Simulation summary

With r2SCAN+rVV10, we obtain for Au1 Bi4 Ni1 Sn2 [R3̄m, #166] an E_f of 0.06 eV/atom. Calculations on Y3InN4 [Pm-3m] with r²SCAN yield an E_f of -1.42 eV/atom. With r2SCAN+rVV10, we obtain for Ba2 Mg1 Se4 [C222, #21] an E_f of -1.65 eV/atom. With r²SCAN, we obtain for Ba1 Cu3 O5 Sb1 [P2/m, #10] an E_f of -1.41 eV/atom. With r²SCAN, we obtain for F1 Sb1 Sr2 [I4̄2d, #122] an E_f of -2.15 eV/atom. Calculations on ordered Zr₀.₅Ti₀.₅Mn₂ [P6₃mc, #186] with PBEsol yield an E_f of -0.21 eV/atom. With r²SCAN, we obtain for Au1 Ge1 Nb1 O5 [P3, #143] an E_f of -1.87 eV/atom. With r2SCAN+U, we obtain for NiCl₂ (nickel chloride) [Pbcn, #60] an E_f of -0.96 eV/atom. Measurements on NiCl2 (R-3m) find a formation enthalpy of -75.5 kcal/mol (298 K). Calculations on Fe5 Si3 [Cmmm, #65] (treated as non-magnetic) with r²SCAN yield an E_f of -0.02 eV/atom. In experiments on Fe5 Si3 (P63/mcm), the formation enthalpy is -245 kJ/mol (298 K). Calculations on BaGe (barium monogermanide) [Cmcm, #63] (treated as non-magnetic) with r²SCAN yield an E_f of -0.72 eV/atom. Calculations on CoInIrS4 [C2/m] with r2SCAN+rVV10 yield an E_f of -0.45 eV/atom. Calculations on PtSi3 [R-3m] with r²SCAN yield an E_f of -0.29 eV/atom. With r²SCAN, we obtain for Au4 Cu2 La1 [C2/c, #15] an E_f of -0.42 eV/atom. With r2SCAN+rVV10, we obtain for AgCd2AlTe4 [I-42m] an E_f of -0.46 eV/atom. With r2SCAN+rVV10, we obtain for Te5 Ti4 [C2/m, #12] (treated as non-magnetic) an E_f of -0.80 eV/atom. Calculations on ordered Sn₀.₂₅Ge₀.₂₅Si₀.₅ [P2/m, #10] with r²SCAN yield an E_f of 0.06 eV/atom.